We ran PBEsol on the Ag-Au compound Ag5Au2 (No. 139) and found that its elastic constant C33 is 159.8 GPa, its elastic constant C44 is 53.55 GPa, its Poisson's ratio (Hill average) is 0.379, its longitudinal speed of sound in a polycrystal is 3.694 km/s, its transverse speed of sound in a polycrystal is 1.629 km/s and its elastic Debye temperature is 214.0 K.

When the W-Pt-Ni compound W3Pt2Ni (No. 123) is calculated with HSE06, the elastic constant C33 is 520.7 GPa, the elastic constant C44 is 195.9 GPa, the Poisson's ratio (Hill average) is 0.282, the longitudinal speed of sound in a polycrystal is 5.266 km/s, the transverse speed of sound in a polycrystal is 2.900 km/s and the elastic Debye temperature is 395.5 K.

When the barium gold rhodium phosphide BaAuRhP2 (No. 119) is calculated with PBEsol, the elastic constant C33 is 86.58 GPa, the elastic constant C44 is 27.50 GPa, the Poisson's ratio (Hill average) is 0.349, the longitudinal speed of sound in a polycrystal is 3.584 km/s, the transverse speed of sound in a polycrystal is 1.724 km/s and the elastic Debye temperature is 211.0 K.

When the Sc-Ti-Ni-Al compound ScTiNi4Al2 (No. 187) is calculated with r2SCAN, the elastic constant C33 is 209.7 GPa, the elastic constant C44 is 40.15 GPa, the Poisson's ratio (Hill average) is 0.336, the longitudinal speed of sound in a polycrystal is 6.124 km/s, the transverse speed of sound in a polycrystal is 3.045 km/s and the elastic Debye temperature is 425.0 K.

We ran r2SCAN on the lutetium zinc germanide LuZnGe (No. 194) (on the lattice of LaZnGe) and found that its elastic constant C33 is 69.96 GPa, its elastic constant C44 is 18.59 GPa, its Poisson's ratio (Hill average) is 0.187, its longitudinal speed of sound in a polycrystal is 3.186 km/s, its transverse speed of sound in a polycrystal is 1.976 km/s and its elastic Debye temperature is 227.6 K.

We ran PBEsol on the Hf-Zr-In compound HfZr4In (No. 123) and found that its elastic constant C33 is 121.7 GPa, its elastic constant C44 is 46.50 GPa, its Poisson's ratio (Hill average) is 0.350, its longitudinal speed of sound in a polycrystal is 4.176 km/s, its transverse speed of sound in a polycrystal is 2.003 km/s and its elastic Debye temperature is 239.5 K.

We ran PBEsol on VNb3C2N2 (P3m1) and found that its elastic constant C33 is 793.9 GPa, its elastic constant C44 is 129.2 GPa, its Poisson's ratio (Hill average) is 0.265, its longitudinal speed of sound in a polycrystal is 8.414 km/s, its transverse speed of sound in a polycrystal is 4.758 km/s and its elastic Debye temperature is 721.0 K.

When the V-W-Al compound V3W2Al (No. 123) is calculated with PBEsol, the elastic constant C33 is 323.3 GPa, the elastic constant C44 is 73.65 GPa, the Poisson's ratio (Hill average) is 0.318, the longitudinal speed of sound in a polycrystal is 5.534 km/s, the transverse speed of sound in a polycrystal is 2.857 km/s and the elastic Debye temperature is 393.5 K.

When BaMgAuSi2 (I-4m2) is calculated with PBEsol, the elastic constant C33 is 131.0 GPa, the elastic constant C44 is 62.02 GPa, the Poisson's ratio (Hill average) is 0.222, the longitudinal speed of sound in a polycrystal is 4.605 km/s, the transverse speed of sound in a polycrystal is 2.753 km/s and the elastic Debye temperature is 326.5 K.

When Y2Mn3NiSi4 (P-4m2) is calculated with r2SCAN (remark: doubtful), the elastic constant C33 is 209.9 GPa, the elastic constant C44 is 93.52 GPa, the Poisson's ratio (Hill average) is 0.228, the longitudinal speed of sound in a polycrystal is 6.533 km/s, the transverse speed of sound in a polycrystal is 3.880 km/s and the elastic Debye temperature is 509.9 K.

When AgCdSbS4 (No. 82) (on the lattice of AgCdPS4) is calculated with PBEsol, the elastic constant C33 is 37.10 GPa, the elastic constant C44 is 18.56 GPa, the Poisson's ratio (Hill average) is 0.366, the longitudinal speed of sound in a polycrystal is 3.175 km/s, the transverse speed of sound in a polycrystal is 1.459 km/s and the elastic Debye temperature is 171.0 K.

We ran LDA on LiGeBiSe3 (No. 156) and found that its elastic constant C33 is 70.69 GPa, its elastic constant C44 is 27.59 GPa, its Poisson's ratio (Hill average) is 0.260, its longitudinal speed of sound in a polycrystal is 3.654 km/s, its transverse speed of sound in a polycrystal is 2.080 km/s and its elastic Debye temperature is 244.1 K.

When ordered Zn0.5Cd0.5Se (No. 160) is calculated with PBEsol, the elastic constant C33 is 102.9 GPa, the elastic constant C44 is 16.14 GPa, the Poisson's ratio (Hill average) is 0.346, the longitudinal speed of sound in a polycrystal is 3.880 km/s, the transverse speed of sound in a polycrystal is 1.882 km/s and the elastic Debye temperature is 214.7 K.

When the iridium magnesium silicide Ir4Mg3Si (No. 139) (on the lattice of Ir4Zn3Si) is calculated with HSE06, the elastic constant C33 is 375.8 GPa, the elastic constant C44 is 133.9 GPa, the Poisson's ratio (Hill average) is 0.268, the longitudinal speed of sound in a polycrystal is 5.525 km/s, the transverse speed of sound in a polycrystal is 3.109 km/s and the elastic Debye temperature is 435.0 K.

We ran r2SCAN on Ta2TiSiC4 (P3m1) and found that its elastic constant C33 is 260.7 GPa, its elastic constant C44 is 61.95 GPa, its Poisson's ratio (Hill average) is 0.345, its longitudinal speed of sound in a polycrystal is 6.136 km/s, its transverse speed of sound in a polycrystal is 2.984 km/s and its elastic Debye temperature is 425.8 K.

We ran r2SCAN on ThSi2-type BaGe2 (I41/amd) and found that its elastic constant C33 is 99.70 GPa, its elastic constant C44 is 17.29 GPa, its Poisson's ratio (Hill average) is 0.282, its longitudinal speed of sound in a polycrystal is 3.666 km/s, its transverse speed of sound in a polycrystal is 2.020 km/s and its elastic Debye temperature is 220.3 K.